rhombohedral Sb2Te3 (R-3m), Mo on the Sb site, in the growth that favours it most, with chemical potentials relative to the elements of -0.48 eV for Mo and 0 eV for Sb by r2SCAN+rVV10 with HSE06 band edges (remark: an unsure finite-size correction; the defect may not keep this charge in a larger cell; not checked against measurements) → defect formation energy at the valence band maximum (q = +2) 1.47 eV, defect formation energy at the valence band maximum (q = +1) 1.17 eV
underdense amorphous InGaZnO4 of density 5.24 g/cm³, O atom (bonded to 2 Ga and 1 Zn at 1.84 to 1.95 Å), defect-free, quenched sample 4 by LAK on r2SCAN geometries (remark: such values missed their lab check; a learned potential made the glass) → ¹⁷O quadrupolar coupling constant C_Q 5.30 MHz
CHCHC(O)CHCHCCH* → CHCHC(O)CHCHC* + CH* on Mo(110) by RPBE//rev-vdW-DF2 (remark: not checked against measurements) → reaction energy at infinite separation of the adsorbed species -0.54 eV
hydroxylated ZrO2(-111) in the monoclinic phase, with 4.5 bridging OH/nm², reaction O-H* + HfCp(NMe2)3 → O-Hf(NMe2)3* + CpH (HfCp(NMe2)3 = (cyclopentadienyl)tris(dimethylamido)hafnium), 1.33 nm² cell, gas at 10 Pa by transition-state theory on rev-vdW-DF2//r2SCAN+rVV10 (remark: this method missed its lab check on sticking probabilities; a lower, reacted state exists; includes a rearrangement of the surface; other bonds change too; with estimated vibrations) → common logarithm of the forward reaction rate coefficient (per second, from the adsorbed state) at 250 °C 8.5
wurtzite ZnO containing 33.3 at.% calcium relative to total cations, stress-free, one quasi-random Zn32Ca16O48 cell, single domain by DFT-HSE06 (remark: not checked against measurements) → piezoelectric stress coefficient e33 1.75 C m⁻², piezoelectric stress coefficient e31 -0.59 C m⁻², piezoelectric stress coefficient e15 -0.37 C m⁻², e31,f -1.94 C m⁻²
C1 Ta1 (Fm-3m), chlorine trapped by the carbon vacancy, Cl next to 6 Ta and 12 C by DFT-r2SCAN → Cl Bader charge -0.88 e, volume of the Cl atom's Bader basin 15.1 Å3
Si4O5N2/Si(001) stack, O atom (bonded to 2 Si at 1.64 Å with an angle of 154°; 2.6 Å from the defect's centre; 3.5 Å into the amorphous Si4O5N2 from the interface) at an O vacancy (charge 0; 4.8 Å into the amorphous Si4O5N2 from the interface) in a stack by DFT-HSE06 (remark: one small model of the interface) → ground-state IAO charge of O -0.90 e
ZB GaAs, W on the Ga site, charge +1, 2 unpaired electrons, no free-carrier scattering, 1e20 defects/cm³ by HSE06 (partly with r2SCAN force constants) + T-matrix and Boltzmann transport (remark: the same calculation in r2SCAN missed its lab check on dopants that give free carriers; the defect's scattering is probably a little low; leaves out scattering by the defect's spin or reorientation) → mean defect-induced phonon scattering rate at 0.5 THz 0.044 ns⁻¹, mean defect-induced phonon scattering rate at 1 THz 0.97 ns⁻¹, mean defect-induced phonon scattering rate at 1.5 THz 11 ns⁻¹, mean defect-induced phonon scattering rate at 2 THz 66 ns⁻¹, mean defect-induced phonon scattering rate at 3 THz 37 ns⁻¹, mean defect-induced phonon scattering rate at 4 THz 19 ns⁻¹
bare W(110), O atom (bonded to C and Hf, and to W of the surface; one of 3 alike) of intact adsorbed Hf(OMe)4, coverage 0.88 per nm² by r2SCAN ΔSCF on r2SCAN+rVV10 geometries (remark: not checked against measurements) → core-level O 1s binding-energy shift (relative to O bonded to C and Hf in gaseous Hf(OMe)4, after adding the adsorbate-free surface's work function) -0.30 eV, initial-state part of the O 1s shift (relative to O bonded to C and Hf in gaseous Hf(OMe)4, after adding the adsorbate-free surface's work function) 2.26 eV, final-state (screening) part of the O 1s shift (relative to O bonded to C and Hf in gaseous Hf(OMe)4, after adding the adsorbate-free surface's work function) -2.56 eV
the gas-phase reaction PH2Me → PH + CH4 by transition-state theory on ωB97M-V//PBE0-D3(BJ) (remark: not checked against measurements; the program warned about an electronic state; the products need a change of spin) → lg(k∞/s⁻¹) at T = 200 °C -14.6, lg(k∞/s⁻¹) at T = 300 °C -9.6, lg(k∞/s⁻¹) at T = 400 °C -6.1
tetragonal (P42/nmc) Hf0.5Zr0.5O2 with Al on 6.25% of the cation sites and compensating vacancies on 1.56% of the O sites, clamped to the polar phase's (001) plane at +1% biaxial strain, in its own lowest orientation, one quasi-random Hf15Zr15Al2O63 cell by DFT (LDA) (remark: not checked against measurements; the tetragonal cell is distorted, and is tetragonal only on average) → theoretical bandgap energy (counting any defect levels) 3.99 eV
YPt2B (P6222), r2SCAN structure by DFT-r2SCAN → ⟨vF⟩ 3.35 ×10⁵ m/s